DFT results

We ran r²SCAN on the (010) surface of In4AlP2As3 (Cm) (8.4 Å film) and found that its ionisation energy is 5.39 eV.
We ran HSE06 on a Mg₂Cd₃S₅(100) slab (I-4m2, tetragonal) (thickness t = 4.1 Å) and found that its ionisation energy is 6.78 eV.
When a Cd₂HgTe₃(010) slab (Cc, monoclinic) (thickness t = 13.8 Å) is calculated with r²SCAN, the ionisation energy is 5.41 eV.
We ran r²SCAN+D3(BJ) on the (10-10) surface of K4ZnSb2 (R-3m) (5.1 Å film) and found that its ionisation energy is 1.92 eV.
We ran HSE06 on the (010) surface of SrAu2SnSe4 (I222) (11.8 Å film) and found that its ionisation energy is 5.47 eV.
We ran r²SCAN on a BaMg₂P₂O₈(10-11) slab (P-3, trigonal) (thickness t = 8.0 Å) and found that its ionisation energy is 6.47 eV.
We ran TASK on the (010) surface of BeCuGaSe3 (Cm) (5.7 Å film) and found that its ionisation energy is 5.13 eV.
We ran r²SCAN+SOC on a SiGe(100) slab (Pmma, orthorhombic) (slab thickness 7.8 Å, H-passivated) and found that its ionisation energy is 4.66 eV.
We ran r²SCAN+rVV10 on a SrMgSi(100) slab (Pnma, orthorhombic) (thickness t = 15.5 Å) and found that its ionisation energy is 4.33 eV.
We ran rVV10 on a 2D form of ZrSn₄S₂Se₈ (Cm, monoclinic) (1L) and found that its ionisation energy is 6.00 eV.
We ran optB88-vdW on the (10-10) surface of GaAl2P3 (P31m) (5.8 Å film) and found that its ionisation energy is 6.03 eV.
When the (010) surface of α-Li2IrO3 (C2/m) (12.6 Å film) is calculated with r²SCAN+rVV10, the ionisation energy is 5.48 eV.
When a Mn dopant on a Re site in a sheet of ReOF₂ (1 in every 8 substituted) is calculated with r²SCAN+rVV10 (remark: doubtful), the ionisation energy is 7.19 eV.
When a BaMo₂F₈(010) slab (Immm, orthorhombic) (thickness t = 4.2 Å) is calculated with r²SCAN+D3(BJ) (remark: not the ground state), the ionisation energy is 5.39 eV.
When a Cd₂Zn₃S₃Se₂(11-20) slab (R3m, rhombohedral) (thickness t = 8.0 Å) is calculated with LDA, the ionisation energy is 5.94 eV.
When a Sr₂InNbO₆(010) slab (P2₁/c, monoclinic) (thickness t = 11.5 Å) is calculated with GGA-PBEsol, the ionisation energy is 5.80 eV.
We ran PBEsol+D3(BJ) on an Ag₂ClBr(010) slab (Fmm2, orthorhombic) (thickness t = 17.7 Å) and found that its ionisation energy is 6.02 eV.
We ran BEEF-vdW on a SnGe₃(100) slab (C2, monoclinic) (slab thickness 16.7 Å, H-passivated) and found that its ionisation energy is 4.62 eV.
When a sheet of Hf3SnS8 (P2/m) (2 layers) is calculated with rVV10, the ionisation energy is 6.67 eV.
When a MgCrF₆(11-20) slab (P312, trigonal) (thickness t = 4.8 Å) is calculated with HSE06 (remark: doubtful: this k-mesh is coarse for a metal), the ionisation energy is 10.40 eV.
When the (010) surface of MgLa2PtO6 (P21/c) (11.3 Å film) is calculated with GGA-PBEsol, the ionisation energy is 5.15 eV.
When a 2D form of MgSn₂O₃ (Pmmn, orthorhombic) (1L) is calculated with rVV10, the ionisation energy is 5.37 eV.
When a 2D form of InRhF₆ (C2/m, monoclinic) (1L) is calculated with rVV10, the ionisation energy is 7.43 eV.
When a BaSrCdPBi(010) slab (Cmc2₁, orthorhombic) (thickness t = 17.0 Å) is calculated with HSE06, the ionisation energy is 2.37 eV.
We ran GGA-PBEsol on a Bi₂InS₄Cl(010) slab (C2/m, monoclinic) (thickness t = 7.8 Å) and found that its ionisation energy is 6.24 eV.
We ran rev-vdW-DF2 on a sheet of Zr2SSe3 (Pmn21) (2 layers) and found that its ionisation energy is 5.93 eV.
When a GdZnPO(11-20) slab (R-3m, rhombohedral) (thickness t = 7.8 Å) is calculated with GGA-PBEsol, the ionisation energy is 4.14 eV.
We ran HSE06 on a Sr₂MgBi₂(110) slab (Cmc2₁, orthorhombic) (thickness t = 4.7 Å) and found that its ionisation energy is 4.02 eV.
When the (010) surface of Ca4PBr5 (C2/m) (4.2 Å film) is calculated with r²SCAN+SOC, the ionisation energy is 4.86 eV.
When a Rb₂YScS₄(11-20) slab (P-3m1, trigonal) (thickness t = 5.9 Å) is calculated with BEEF-vdW, the ionisation energy is 4.32 eV.
We ran rev-vdW-DF2 on a sheet of WMoS4 (Pc) (1 layer) and found that its ionisation energy is 6.03 eV.
We ran SOGGA on the (101) surface of Cu2ZnCl4 (I-42m) (9.5 Å film) and found that its ionisation energy is 5.46 eV.